First-principles data

Formula	Space group	Method	Result
La3Y2GaO9	P3m1	MACE-MPA-0+D3(BJ) (machine-learned potential)	softest optical mode frequency at q = 0 (negative if unstable) -98.31 cm⁻¹
Ga2Al2As3Sb	P3m1, No. 156	GFN1-xTB (tight binding)	V/N 24.0 Å^3/atom